Computed values

Compound  Symmetry  Method  Result
CCrGaMn  R3m  r2SCAN  principal EFG component Vzz at the C site 0.70 ×10²¹ V/m²; EFG asymmetry parameter η at the C site 0.00
BBrN2Sr2  R-3m  r2SCAN  principal EFG component Vzz at the Sr site 9.76 ×10²¹ V/m²; EFG asymmetry parameter η at the Sr site 0.00; modulus of the strontium nuclear quadrupole coupling e²Qq/h 72.0 MHz; highest Sr NQR frequency 12.0 MHz; principal EFG component Vzz at the B site -3.55 ×10²¹ V/m²; EFG asymmetry parameter η at the B site 0.00
BaIn9Rh2  P6/mmm  r2SCAN  principal EFG component Vzz at the Ba site -0.32 ×10²¹ V/m²; EFG asymmetry parameter η at the Ba site 0.00; modulus of the barium nuclear quadrupole coupling e²Qq/h 1.84 MHz; highest Ba NQR frequency 0.920 MHz; principal EFG component Vzz at the Rh site -1.47 ×10²¹ V/m²; EFG asymmetry parameter η at the Rh site 0.00
AuNTi2  Cmcm  r2SCAN  principal EFG component Vzz at the N site 0.78 ×10²¹ V/m²; EFG asymmetry parameter η at the N site 0.39; modulus of the nitrogen nuclear quadrupole coupling e²Qq/h 0.386 MHz; highest N NQR frequency 0.327 MHz
CsYMnCl6  P312  r2SCAN+U+rVV10  principal EFG component Vzz at the Mn site -0.36 ×10²¹ V/m²; EFG asymmetry parameter η at the Mn site 0.00; modulus of the manganese nuclear quadrupole coupling e²Qq/h 2.87 MHz; highest Mn NQR frequency 0.860 MHz; principal EFG component Vzz at the Cl site -4.47 ×10²¹ V/m²; EFG asymmetry parameter η at the Cl site 0.60
As2Pd6Si  P-62m  r2SCAN  principal EFG component Vzz at the Si site -1.02 ×10²¹ V/m²; EFG asymmetry parameter η at the Si site 0.00; principal EFG component Vzz at the As site 5.30 ×10²¹ V/m²; EFG asymmetry parameter η at the As site 0.00; modulus of the arsenic nuclear quadrupole coupling e²Qq/h 39.8 MHz; highest As NQR frequency 19.9 MHz
germanium telluride (GeTe)  Pmmn  r2SCAN+rVV10  principal EFG component Vzz at the Ge site 0.95 ×10²¹ V/m²; EFG asymmetry parameter η at the Ge site 0.60; modulus of the germanium nuclear quadrupole coupling e²Qq/h 4.50 MHz; highest Ge NQR frequency 0.727 MHz; principal EFG component Vzz at the Te site 2.36 ×10²¹ V/m²; EFG asymmetry parameter η at the Te site 0.91
Fe2PtZr5  I4/mcm  r2SCAN  principal EFG component Vzz at the Fe site -3.46 ×10²¹ V/m²; EFG asymmetry parameter η at the Fe site 0.20
Mg5Rh6Y  Cmmm  r2SCAN  principal EFG component Vzz at the Y site 0.40 ×10²¹ V/m²; EFG asymmetry parameter η at the Y site 0.13
As2P3SeY6  C2/m  r2SCAN  principal EFG component Vzz at the As site 0.43 ×10²¹ V/m²; EFG asymmetry parameter η at the As site 0.93; modulus of the arsenic nuclear quadrupole coupling e²Qq/h 3.25 MHz; highest As NQR frequency 1.84 MHz; principal EFG component Vzz at the Se site -1.40 ×10²¹ V/m²; EFG asymmetry parameter η at the Se site 0.00
Cl2Pb3S2  C2/m  r2SCAN+rVV10  principal EFG component Vzz at the S site -2.34 ×10²¹ V/m²; EFG asymmetry parameter η at the S site 0.42; modulus of the sulfur nuclear quadrupole coupling e²Qq/h 3.93 MHz; highest S NQR frequency 2.02 MHz; principal EFG component Vzz at the Cl site -3.52 ×10²¹ V/m²; EFG asymmetry parameter η at the Cl site 0.25
AsAuBaSn2  Cmcm  r2SCAN+rVV10  principal EFG component Vzz at the Ba site 12.4 ×10²¹ V/m²; EFG asymmetry parameter η at the Ba site 0.54; modulus of the barium nuclear quadrupole coupling e²Qq/h 70.5 MHz; highest Ba NQR frequency 36.9 MHz; principal EFG component Vzz at the Sn site 6.02 ×10²¹ V/m²; EFG asymmetry parameter η at the Sn site 0.28
GaSe2Sn  I4/mcm  r2SCAN+rVV10  principal EFG component Vzz at the Ga site -1.58 ×10²¹ V/m²; EFG asymmetry parameter η at the Ga site 0.00; modulus of the gallium nuclear quadrupole coupling e²Qq/h 6.52 MHz; highest Ga NQR frequency 3.26 MHz; principal EFG component Vzz at the Sn site -33.9 ×10²¹ V/m²; EFG asymmetry parameter η at the Sn site 0.00
AlCu2MgTe4  I-42m  r2SCAN+rVV10  principal EFG component Vzz at the Cu site 0.42 ×10²¹ V/m²; EFG asymmetry parameter η at the Cu site 0.00; modulus of the copper nuclear quadrupole coupling e²Qq/h 2.23 MHz; highest Cu NQR frequency 1.11 MHz; principal EFG component Vzz at the Mg site 0.09 ×10²¹ V/m²; EFG asymmetry parameter η at the Mg site 0.00
Cl7ITi3  Cm  r2SCAN+U+rVV10  principal EFG component Vzz at the I site 6.73 ×10²¹ V/m²; EFG asymmetry parameter η at the I site 0.33; modulus of the iodine nuclear quadrupole coupling e²Qq/h 112 MHz; highest I NQR frequency 32.9 MHz
Cl3SZr  P2/c  r2SCAN+rVV10  principal EFG component Vzz at the Zr site 2.31 ×10²¹ V/m²; EFG asymmetry parameter η at the Zr site 0.38; modulus of the zirconium nuclear quadrupole coupling e²Qq/h 9.83 MHz; highest Zr NQR frequency 2.87 MHz; principal EFG component Vzz at the S site 20.8 ×10²¹ V/m²; EFG asymmetry parameter η at the S site 0.09
barium thiosilicate (Ba2SiS4)  Pnma  r2SCAN+rVV10  principal EFG component Vzz at the Si site 0.55 ×10²¹ V/m²; EFG asymmetry parameter η at the Si site 0.16
Ti2Sb  Pnma  r2SCAN  principal EFG component Vzz at the Sb site 4.91 ×10²¹ V/m²; EFG asymmetry parameter η at the Sb site 0.69; modulus of the antimony nuclear quadrupole coupling e²Qq/h 64.5 MHz; highest Sb NQR frequency 18.0 MHz
C9H8N4  P42/n  r2SCAN+rVV10  principal EFG component Vzz at the N site 0.80 ×10²¹ V/m²; EFG asymmetry parameter η at the N site 0.32; modulus of the nitrogen nuclear quadrupole coupling e²Qq/h 0.394 MHz; highest N NQR frequency 0.327 MHz
C16H16BrNO5  P21  r2SCAN+rVV10  principal EFG component Vzz at the N site 9.76 ×10²¹ V/m²; EFG asymmetry parameter η at the N site 0.83; modulus of the nitrogen nuclear quadrupole coupling e²Qq/h 4.82 MHz; highest N NQR frequency 4.62 MHz; principal EFG component Vzz at the Br site 71.9 ×10²¹ V/m²; EFG asymmetry parameter η at the Br site 0.09
LaMg2PtSi  I4mm  r2SCAN  principal EFG component Vzz at the La site 14.4 ×10²¹ V/m²; EFG asymmetry parameter η at the La site 0.00; modulus of the lanthanum nuclear quadrupole coupling e²Qq/h 71.6 MHz; highest La NQR frequency 15.4 MHz; principal EFG component Vzz at the Mg site 0.94 ×10²¹ V/m²; EFG asymmetry parameter η at the Mg site 0.25
CuLa2Se5Sn  Cmc21  r2SCAN+rVV10  principal EFG component Vzz at the Cu site 5.12 ×10²¹ V/m²; EFG asymmetry parameter η at the Cu site 0.45; modulus of the copper nuclear quadrupole coupling e²Qq/h 27.3 MHz; highest Cu NQR frequency 14.1 MHz; principal EFG component Vzz at the Sn site -1.81 ×10²¹ V/m²; EFG asymmetry parameter η at the Sn site 0.46
MAX-phase Hf2NSn  -  r2SCAN  principal EFG component Vzz at the N site -0.20 ×10²¹ V/m²; EFG asymmetry parameter η at the N site 0.00; modulus of the nitrogen nuclear quadrupole coupling e²Qq/h 0.097 MHz; highest N NQR frequency 0.073 MHz
AlNTi2 MAX phase  -  r2SCAN  principal EFG component Vzz at the Ti site 1.20 ×10²¹ V/m²; EFG asymmetry parameter η at the Ti site 0.00; modulus of the titanium nuclear quadrupole coupling e²Qq/h 7.15 MHz; highest Ti NQR frequency 1.53 MHz; principal EFG component Vzz at the Al site -4.05 ×10²¹ V/m²; EFG asymmetry parameter η at the Al site 0.00